Simulation summary

RbK2SnSb3 (Cm, monoclinic); r2SCAN+rVV10; number of electrons in occupied 5p states per Sn atom 2.7; band center ε_5p − EF of occupied Sn states -2.76 eV; number of electrons in occupied 5s states per Sb atom 1.7; band center ε_5s − EF of occupied Sb states -9.40 eV; number of electrons in occupied 5p states per Sb atom 3.8; band center ε_5p − EF of occupied Sb states -2.57 eV
Ba2Sr3Al6 (P-6m2, hexagonal); r2SCAN; number of electrons in occupied 5p states per Ba atom 6.0; band center ε_5p − EF of occupied Ba states -14.17 eV; number of electrons in occupied 3p states per Al atom 2.7; band center ε_3p − EF of occupied Al states -1.88 eV
Pd3Pt2Zn3 (Immm); r2SCAN; number of electrons in occupied 4d states per Pd atom 9.5; band center ε_4d − EF of occupied Pd states -2.99 eV; number of electrons in occupied 5d states per Pt atom 9.2; band center ε_5d − EF of occupied Pt states -3.11 eV; number of electrons in occupied 3d states per Zn atom 10; band center ε_3d − EF of occupied Zn states -7.31 eV
Pb2Ge(SeO3)4 (P21/c, monoclinic); r2SCAN; number of electrons in occupied 4p states per Ge atom 1.0; centre of gravity of the occupied Ge 4p states with respect to the top of the valence band -5.85 eV; number of electrons in occupied 4p states per Se atom 2.1; centre of gravity of the occupied Se 4p states with respect to the top of the valence band -4.95 eV; number of electrons in occupied 2p states per O atom 4.9; centre of gravity of the occupied O 2p states with respect to the top of the valence band -2.92 eV
Ce2PdCuSb4 (P-4m2, tetragonal); r2SCAN+rVV10; number of electrons in occupied 3d states per Cu atom 9.8; band center ε_3d − EF of occupied Cu states -3.04 eV; number of electrons in occupied 5s states per Sb atom 1.6; band center ε_5s − EF of occupied Sb states -9.44 eV; number of electrons in occupied 5p states per Sb atom 3.4; band center ε_5p − EF of occupied Sb states -2.90 eV
NiPt2Te6 (C2/m); r2SCAN+rVV10; number of electrons in occupied 3d states per Ni atom 8.8; band center ε_3d − EF of occupied Ni states -2.69 eV; number of electrons in occupied 5d states per Pt atom 8.8; band center ε_5d − EF of occupied Pt states -4.29 eV; number of electrons in occupied 5s states per Te atom 1.9; band center ε_5s − EF of occupied Te states -11.78 eV
Zr5PdBi3 (P63/mcm, hexagonal); r2SCAN; number of electrons in occupied 6p states per Bi atom 3.5; band center ε_6p − EF of occupied Bi states -3.58 eV
Ca3Pd3In (Cmcm, orthorhombic); r2SCAN; number of electrons in occupied 4d states per Pd atom 9.6; band center ε_4d − EF of occupied Pd states -3.04 eV; number of electrons in occupied 5s states per In atom 1.5; band center ε_5s − EF of occupied In states -5.74 eV; number of electrons in occupied 5p states per In atom 2.6; band center ε_5p − EF of occupied In states -2.46 eV
NaGaCl3 (P21/c, monoclinic); r2SCAN+rVV10; number of electrons in occupied 4s states per Ga atom 1.0; centre of gravity of the occupied Ga 4s states with respect to the top of the valence band -6.22 eV; number of electrons in occupied 4p states per Ga atom 1.6; number of electrons in occupied 3p states per Cl atom 5.5; centre of gravity of the occupied Cl 3p states with respect to the top of the valence band -2.20 eV
La8InGa2 (Immm, orthorhombic); r2SCAN; number of electrons in occupied 5p states per In atom 2.1; band center ε_5p − EF of occupied In states -1.46 eV; number of electrons in occupied 4s states per Ga atom 1.2; band center ε_4s − EF of occupied Ga states -5.91 eV; number of electrons in occupied 4p states per Ga atom 2.1; band center ε_4p − EF of occupied Ga states -1.44 eV
Mo3Ni2N (P4132, cubic); r2SCAN; number of electrons in occupied 4d states per Mo atom 5.0; band center ε_4d − EF of occupied Mo states -3.06 eV; number of electrons in occupied 3d states per Ni atom 8.8; band center ε_3d − EF of occupied Ni states -2.01 eV; number of electrons in occupied 2p states per N atom 4.0; band center ε_2p − EF of occupied N states -6.61 eV
ZnGaAl3 (P21/m, monoclinic); r2SCAN; number of electrons in occupied 3p states per Al atom 2.2; band center ε_3p − EF of occupied Al states -4.59 eV